According to GGA-PBEsol, Au3Cu (Pm-3m) has an E_f of -0.02 eV/atom. In experiments on Au3Cu (phase not stated), the formation enthalpy is -16.1 kJ/mol (298 K).